Task: estimate the r²SCAN+rVV10 result for the In(101)–trigonal boria-structured B2O3(01−11) interface (remark: this method failed a lab check: a work of adhesion's change between two substrates).
Answer: interfacial work of separation 0.24 J/m², metal–substrate work of adhesion W_a (not exceeding 2σ_metal) 0.24 J/m² and angle of contact 122 degrees

Task: estimate the r²SCAN+rVV10 with HSE06 band edges result for C(111) [Fd-3m] covered by Cd(0001) [P6_3/mmc] (remark: this method failed a lab check: a barrier's change between two metals on one substrate).
Answer: barrier height Φ_Bn 4.03 eV and barrier height Φ_Bp 1.28 eV

Task: estimate the HSE06 + spin-orbit coupling result for the AlxGa1−xN (x = 0.1875)/In0.125Al0.75Ga0.125N heterojunction, (0001) orientation, at the in-plane lattice constant of GaN.
Answer: E_c(In0.125Al0.75Ga0.125N) - E_c(Al0.1875Ga0.8125N) 0.293 eV, theoretical E_g(Al0.1875Ga0.8125N) 3.572 eV and theoretical E_g(In0.125Al0.75Ga0.125N) 4.084 eV

Q: What does dielectric-dependent PBE0 give for a-Hf0.9P0.1O2.05 deposited on GaN (remark: a learned potential made the glass)?
A: The theoretical E_g (insulator) is 6.395 eV.

Q: What does r²SCAN+rVV10 give for La2O3(110) [Ia-3] covered by PbTiO3(110) [Pm-3m]?
A: The interfacial work of separation is 1.83 J/m², the shortest nearest-neighbor distance across the interface is 1.98 angstrom and the dipole-induced potential shift at the interface is 2.27 eV.

Task: estimate the HSE06 + spin-orbit coupling result for the Ge/Zn0.625Mg0.375S0.6875Se0.3125 heterojunction, (110) orientation, at the in-plane lattice constant of GaAs (remark: this method failed a lab check: barrier for electrons).
Answer: E_c(Zn0.625Mg0.375S0.6875Se0.3125) - E_c(Ge) 0.099 eV

Task: estimate the r²SCAN+rVV10 result for TlF(100) [Pbcm] covered by Mo5Si3(101) [I4/mcm].
Answer: shortest nearest-neighbor distance across the interface 2.75 angstrom and dipole-induced potential shift at the interface 1.49 eV

Task: estimate the DFT-r2SCAN result for AlGaAs2(001) with a PdSn overlayer.
Answer: γ_int 0.92 J/m²

Task: estimate the r²SCAN+rVV10 with HSE06 band edges result for the Au(001)–fluorite-structured CaF2(111) interface.
Answer: barrier height Φ_Bn 4.57 eV

Task: estimate the r²SCAN+rVV10 result for PtTe2 monolayer supported on CoSi2(111).
Answer: work of separation without relaxation 0.887 J/m², out-of-plane spacing between the 2D layer and the electrode 2.393 angstrom, work function Φ of the contact 5.284 eV and vacuum level shift on adding the 2D layer -0.663 eV

Task: estimate the DFT-r2SCAN result for H-terminated diamond(110) with an YSi overlayer.
Answer: γ_int 0.59 J/m²

Q: What does r²SCAN+rVV10 give for the CoAl(110)–TiO2-terminated cubic perovskite-structured SrTiO3(001) interface (remark: this method failed a lab check: a work of adhesion's change between two substrates)?
A: The interfacial work of separation is 1.50 J/m², the metal–substrate work of adhesion W_a (not exceeding 2σ_metal) is 1.50 J/m² and the angle of contact is 116 degrees.

Q: What does r²SCAN+rVV10 give for ZnSnAs2(100) [I-42d] grown on InGaAs2(001) [P-4m2] [zincblende (100)], lattice match 3 (remark: not checked against measurements)?
A: The E_v(ZnSnAs2) - E_v(InGaAs2) is 0.06 eV and the E_c(ZnSnAs2) - E_c(InGaAs2) is 0.10 eV.

Task: estimate the HSE06 + spin-orbit coupling result for the GaSb/InAs heterojunction, (110) orientation, at the in-plane lattice constant of GaSb.
Answer: E_c(InAs) - E_c(GaSb) -0.931 eV, E_v(GaSb) - E_v(InAs) 0.591 eV, theoretical E_g(GaSb) 0.593 eV and theoretical E_g(InAs) 0.253 eV
In the lab, the interface of GaSb with InAs shows a conduction band offset of 0.92 eV (in size) and a valence band offset of 0.51 eV (in size).

Task: estimate the r²SCAN with HSE06 band edges result for crystalline Hf3MoC4 on amorphous HfO2 with 4.5 O/nm² between them (remark: a learned potential made the glass; doubtful).
Answer: barrier height Φ_Bp 4.091 eV

Q: What does r²SCAN+rVV10 give for GeAsSe(001) [Pnna] covered by Ga2O3(01-12) [R-3c]?
A: The interfacial work of separation is 0.53 J/m², the shortest nearest-neighbor distance across the interface is 2.74 angstrom and the dipole-induced potential shift at the interface is 0.92 eV.

Task: estimate the DFT-r2SCAN result for 6H-SiC(0001) with a TaRh3 overlayer.
Answer: γ_int 1.02 J/m²

Task: estimate the r²SCAN+rVV10 with HSE06 band edges result for Fm-3m Ag(110) on Pnma Ca3AsN(100) (remark: this method failed a lab check: a barrier's change between two metals on one substrate).
Answer: barrier height Φ_Bn 1.19 eV and barrier height Φ_Bp 0.44 eV

Task: estimate the r²SCAN+rVV10 result for La2O2Se(0001) [P-3m1] covered by Ru(0001) [P6_3/mmc] (remark: this method failed a lab check: work of separation).
Answer: interfacial work of separation 1.39 J/m²

Q: What does r²SCAN+rVV10 with HSE06 band edges give for Ba3W2O9(11-20) [R-3c] grown on Te(10-10) [P3_121]?
A: The E_v(Ba3W2O9) - E_v(Te) is -1.61 eV and the E_c(Ba3W2O9) - E_c(Te) is 2.90 eV.

Task: estimate the r²SCAN+rVV10 result for TiO2(110) [P4_2/mnm] covered by TiSi(001) [Pnma] (remark: this method failed a lab check: work of separation).
Answer: interfacial work of separation 1.47 J/m²

Task: estimate the r²SCAN+rVV10 result for Zn2PN3(100) [Cmc2_1] covered by WS2(0001) [P6_3/mmc].
Answer: interfacial work of separation 0.43 J/m², shortest nearest-neighbor distance across the interface 2.87 angstrom and dipole-induced potential shift at the interface -0.37 eV

Q: What does r²SCAN+rVV10 give for MnTiO3(01-12) [R-3] covered by GaN(11-20) [P6_3mc]?
A: The interfacial work of separation is 2.56 J/m², the shortest nearest-neighbor distance across the interface is 1.89 angstrom and the dipole-induced potential shift at the interface is 0.45 eV.

Task: estimate the HSE06 + spin-orbit coupling result for the In0.5Al0.3125Ga0.1875As/InxAl1−xP (x = 0.75) heterojunction, (001) orientation, at the in-plane lattice constant of InP.
Answer: E_c(In0.75Al0.25P) - E_c(In0.5Al0.3125Ga0.1875As) 0.314 eV, E_v(In0.5Al0.3125Ga0.1875As) - E_v(In0.75Al0.25P) 0.331 eV, theoretical E_g(In0.5Al0.3125Ga0.1875As) 1.114 eV and theoretical E_g(In0.75Al0.25P) 1.759 eV

Task: estimate the r²SCAN+rVV10 result for monolayer WSe2 on Cd(0001).
Answer: work of separation without relaxation 0.420 J/m², out-of-plane spacing between the 2D layer and the electrode 3.36 angstrom, work function Φ of the contact 3.861 eV and vacuum level shift on adding the 2D layer 0.115 eV

Task: estimate the r²SCAN with HSE06 band edges result for O-terminated diamond(100) with an Au3In overlayer (remark: this method failed its lab check).
Answer: barrier height Φ_Bn 3.45 eV and barrier height Φ_Bp 1.84 eV

Task: estimate the HSE06 + spin-orbit coupling result for the Si0.4375Ge0.53125Sn0.03125/Si0.6875Ge0.21875Sn0.09375 heterojunction, (001) orientation, at the in-plane lattice constant of Si0.5Ge0.5.
Answer: E_c(Si0.6875Ge0.21875Sn0.09375) - E_c(Si0.4375Ge0.53125Sn0.03125) -0.139 eV, E_v(Si0.4375Ge0.53125Sn0.03125) - E_v(Si0.6875Ge0.21875Sn0.09375) 0.085 eV, theoretical E_g(Si0.4375Ge0.53125Sn0.03125) 0.888 eV and theoretical E_g(Si0.6875Ge0.21875Sn0.09375) 0.834 eV

Task: estimate the a dielectric-dependent hybrid + spin-orbit coupling result for the KNbO3/KTaO3 heterojunction, (001) orientation, at the in-plane lattice constant of KNbO3 (remark: this method failed a lab check: barrier for electrons).
Answer: E_c(KTaO3) - E_c(KNbO3) 0.661 eV

Q: What does r²SCAN+rVV10 give for YCuS2(100) [Pnma] covered by ScRh3(100) [Pm-3m] (remark: this method failed a lab check: work of separation)?
A: The interfacial work of separation is 2.38 J/m².

Q: What does r²SCAN+rVV10 give for BeS(110) [F-43m] covered by In2O3(110) [Ia-3]?
A: The interfacial work of separation is 2.15 J/m², the shortest nearest-neighbor distance across the interface is 1.57 angstrom and the dipole-induced potential shift at the interface is -2.17 eV.

Task: estimate the r²SCAN+rVV10 result for Ag3PO4(110) [P-43n] covered by NbAs2(001) [C2/m].
Answer: shortest nearest-neighbor distance across the interface 1.99 angstrom and dipole-induced potential shift at the interface -1.01 eV

Task: estimate the r²SCAN+rVV10 result for BaZnOS(010) [Cmcm] covered by Co2B(101) [I4/mcm] (remark: this method failed a lab check: work of separation).
Answer: interfacial work of separation 1.34 J/m²